Computed values

r2SCAN-L predicts that the (110) facet of Pd3Se in Cmcm (13.6 Å film) has an electronic density of states near the Fermi level (within about 0.2 eV) of 0.599 states/eV per atom.
r²SCAN gives the (0001) facet of BaMo3Te3 in P6_3/m (6.8 Å film) an electronic density of states near the Fermi level (within about 0.2 eV) of 0.950 states/eV per atom.
MGGAC predicts that EuIr2Si2 in I4/mmm has an electronic density of states near the Fermi level (within about 0.2 eV) of 0.517 states/eV per atom, an electron spin polarization in an energy window around EF of 43.25 % and a largest on-site spin moment of 6.394 μB.
r²SCAN gives the (110) facet of Y2HfN3 in I4/mmm (9.5 Å film) an electronic density of states near the Fermi level (within about 0.2 eV) of 0.192 states/eV per atom.
SCAN+rVV10 predicts that the (100) facet of CoNiCu in P4/nmm (6.2 Å film) has an electronic density of states near the Fermi level (within about 0.2 eV) of 0.682 states/eV per atom, an electron spin polarization in an energy window around EF of -57.12 % and a largest on-site spin moment of 2.021 μB.
SG4 gives a slab model of the (010) surface of NbMo4 (about 9 Å thick ({110} on the underlying cubic axes), with Re for the outermost Mo) an electronic density of states near the Fermi level (within about 0.2 eV) of 0.860 states/eV per atom.
HISS predicts that the (100) facet of ZrMn2B2 in I4/mmm (11.8 Å film) has an electronic density of states near the Fermi level (within about 0.2 eV) of 0.332 states/eV per atom, an electron spin polarization in an energy window around EF of 15.60 % and a largest on-site spin moment of 4.088 μB.
GGA-PBEsol predicts that the (110) facet of ZrFeRhGa in F-43m (6.5 Å film) (remark: doubtful) has an electronic density of states near the Fermi level (within about 0.2 eV) of 0.991 states/eV per atom, an electron spin polarization in an energy window around EF of -33.28 % and a largest on-site spin moment of 1.847 μB.
r²SCAN predicts that PtCu4Ga in P-3m1 has an electronic density of states near the Fermi level (within about 0.2 eV) of 0.317 states/eV per atom.
DFT-LDA gives the (100) surface of MgNi2P2 in I4/mmm (5.7 Å film) an electronic density of states near the Fermi level (within about 0.2 eV) of 0.461 states/eV per atom.
GGA-PBEsol gives ordered Ta0.2Nb0.8Mo in P4/mmm an electronic density of states near the Fermi level (within about 0.2 eV) of 0.640 states/eV per atom, a Hill shear modulus of 89.94 GPa, an E_Hill of 239.5 GPa, an elastic stiffness coefficient c11 of 411.7 GPa, an elastic stiffness coefficient c12 of 148.7 GPa and an elastic stiffness coefficient c13 of 149.2 GPa.
r²SCAN gives V2AlN in R-3m an electronic density of states near the Fermi level (within about 0.2 eV) of 0.981 states/eV per atom and a mean Fermi speed of 2.444 10⁵ m/s.
TASK gives Pt2AgGa2 in P4/mbm an electronic density of states near the Fermi level (within about 0.2 eV) of 0.196 states/eV per atom.
HSE gives the (100) facet of Mg2In5Bi in Pbam (10.2 Å film) an electronic density of states near the Fermi level (within about 0.2 eV) of 0.298 states/eV per atom.
r²SCAN predicts that a (0001) film of NbNi3 (about 13 Å thick, with V for the outermost Nb) has an electronic density of states near the Fermi level (within about 0.2 eV) of 0.595 states/eV per atom, an electron spin polarization in an energy window around EF of 37.93 % and a largest on-site spin moment of 1.676 μB.
MS-PBEl predicts that the (001) facet of HfTi2Sb in Cmcm (7.8 Å film) has an electronic density of states near the Fermi level (within about 0.2 eV) of 1.254 states/eV per atom.
r²SCAN gives the (0001) facet of Mg4Pt3 in R-3m (14.1 Å film) (remark: doubtful) an electronic density of states near the Fermi level (within about 0.2 eV) of 0.333 states/eV per atom.
GGA-PBEsol predicts that the (0001) facet of Mg2Sc2Ag3 in R-3m (7.1 Å film) has an electronic density of states near the Fermi level (within about 0.2 eV) of 0.719 states/eV per atom.
MS-PBEl gives a sheet of WReS3Se in Cm (1 layer) an electronic density of states near the Fermi level (within about 0.2 eV) of 0.510 states/eV per atom.
GGA-PBEsol gives NiV2S4 in C2/m an electronic density of states near the Fermi level (within about 0.2 eV) of 0.720 states/eV per atom.
HSE12s gives BaIrRhB2 in I-4m2 an electronic density of states near the Fermi level (within about 0.2 eV) of 0.168 states/eV per atom.
HISS predicts that the (110) facet of MgScZnIn in F-43m (16.8 Å film) has an electronic density of states near the Fermi level (within about 0.2 eV) of 0.354 states/eV per atom.
HSE predicts that a slab model of the (110) surface of Sc4PdIn3 (about 9 Å thick (on the ordered crystal's own axes), with Ga for the outermost In) has an electronic density of states near the Fermi level (within about 0.2 eV) of 0.455 states/eV per atom.
DFT-LDA gives the (101) surface of Mg4AgGa5 in P4/mmm (8.9 Å film) an electronic density of states near the Fermi level (within about 0.2 eV) of 0.476 states/eV per atom.
r²SCAN gives the (100) surface of PbTe3 in P4/nmm (8.9 Å film) (remark: doubtful) an electronic density of states near the Fermi level (within about 0.2 eV) of 0.372 states/eV per atom.
HSE predicts that the (001) facet of Sc5S2 in C2/c (6.2 Å film) has an electronic density of states near the Fermi level (within about 0.2 eV) of 0.761 states/eV per atom.
HSE gives the (010) facet of ordered Zr0.5Ti0.5MoC2 in C2/m (6.2 Å film) an electronic density of states near the Fermi level (within about 0.2 eV) of 0.365 states/eV per atom.
GGA-PBEsol predicts that the (001) facet of Co2Ni in I4_1/amd (15.5 Å film) has an electronic density of states near the Fermi level (within about 0.2 eV) of 1.101 states/eV per atom and a largest on-site spin moment of 1.900 μB.
r2SCAN+rVV10 predicts that the (101) facet of YScSn in P4/nmm (7.7 Å film) has an electronic density of states near the Fermi level (within about 0.2 eV) of 1.461 states/eV per atom.
r²SCAN predicts that the (10-10) facet of SrMgAl4 in P6/mmm (16.1 Å film) has an electronic density of states near the Fermi level (within about 0.2 eV) of 0.571 states/eV per atom.
HSE predicts that the (110) surface of ZrCd in P4/nmm (6.5 Å film) has an electronic density of states near the Fermi level (within about 0.2 eV) of 1.028 states/eV per atom.
vdW-DF-cx+SOC predicts that the (10-11) facet of Mn3Sb2 in R-3m (4.5 Å film) (remark: doubtful) has an electronic density of states near the Fermi level (within about 0.2 eV) of 0.799 states/eV per atom, a largest on-site spin moment of 3.036 μB and a max. abs. orbital moment on a single atom of 0.041 μB.